First-principles data

When K4Eu2UGe4O16 (P-1) is calculated with HSE06, the theoretical bandgap is 3.59 eV. We ran r²SCAN on Pt2CrAl (I4/mmm) and found that its volume per atom is 14.5 Å³/atom. When hexagonal Sc6WBi2 (P-62m) is calculated with r²SCAN, the heat of formation is -0.42 eV atom⁻¹. We ran r2SCAN+rVV10 on trigonal Y2N (P-3m1) and found that its n(Y 4d) per atom summed over filled states is 1.8, its Y 4d-band center vs. EF (occupied states) is -2.08 eV, its n(N 2p) per atom summed over filled states is 4.1 and its N 2p-band center vs. EF (occupied states) is -3.79 eV. When CaZnSi2O6 clinopyroxene is calculated with r2SCAN shifted to the HSE06 gap, the optical absorption edge at 1 μm⁻¹ (direct transitions only) is 6.69 eV, the theoretical absorption onset relative to the band gap is 0.51 eV, the optical absorption edge at 10 μm⁻¹ (direct transitions only) is 7.84 eV, the absorption coefficient at 589 nm from direct transitions is 0.00 per μm and the theoretical maximum power conversion efficiency of a 0.5 μm thick solar cell from direct absorption is 0.0 %. When rhombohedral SrZn(SO4)2 (R-3) is calculated with r²SCAN, the volume per atom is 11.7 Å³/atom. When rhombohedral MnSc2ZrS6 (R3) is calculated with r²SCAN, the Zr NQCC (absolute value) is 1.77 MHz and the highest nuclear quadrupole resonance frequency of zirconium is 0.532 MHz. We ran r²SCAN on orthorhombic BaMg2Au3 (Cmcm) and found that its CIELAB lightness is 83, its a* (CIELAB colour) is 1, its b* value is 4 and its chroma in the CIE L*a*b* colour space is 4.